formula; space group; case; functional; result
WIr3; Pm-3m; (111) surface, 8.9 Å film; r²SCAN; "average distance from each atom to its closest neighbor 2.612 Å; slab thickness between the outermost nuclei 6.628 Å; minimum nearest-neighbour distance 2.565 Å"
Ti₂TaIr intermetallic; P4/mmm, No. 123; (110) slab, film thickness 4.4 Å; r²SCAN; "average distance from each atom to its closest neighbor 2.590 Å; slab thickness between the outermost nuclei 2.357 Å; minimum nearest-neighbour distance 2.553 Å"
Fe₃Ni intermetallic; R-3m, No. 166; (0001) slab, film thickness 6.5 Å; r²SCAN; "average distance from each atom to its closest neighbor 2.362 Å; slab thickness between the outermost nuclei 5.554 Å; minimum nearest-neighbour distance 2.317 Å"
Hf₂Ni₃CuAl₂ intermetallic; P3m1, No. 156; (11-20) slab, film thickness 8.2 Å; r²SCAN; "average distance from each atom to its closest neighbor 2.451 Å; slab thickness between the outermost nuclei 6.222 Å; minimum nearest-neighbour distance 2.344 Å"
FeCuSr₂O₃S; P4/nmm, No. 129; (100) slab, film thickness 9.6 Å; r²SCAN; "average distance from each atom to its closest neighbor 2.149 Å; slab thickness between the outermost nuclei 8.106 Å; minimum nearest-neighbour distance 1.844 Å"
Y₂S₂Se; Immm, No. 71; (010) slab, film thickness 10.7 Å; HSE06; "average distance from each atom to its closest neighbor 2.683 Å; slab thickness between the outermost nuclei 8.712 Å; minimum nearest-neighbour distance 2.605 Å"
Zr2NiZn3; -; (10-10) film, about 9 Å thick (on the ordered crystal's own axes), with Hg for the outermost Zn; PBEsol; "average distance from each atom to its closest neighbor 2.649 Å; height difference Δz between the highest and lowest atoms 8.048 Å; nearest-neighbour distance from a substitution site to the rest of the slab 2.779 Å"
SrW₂O₆ (strontium tungsten oxide); C2/m, No. 12; (010) slab, film thickness 8.8 Å; HSE06; "average distance from each atom to its closest neighbor 1.908 Å; slab thickness between the outermost nuclei 8.233 Å; minimum nearest-neighbour distance 1.759 Å"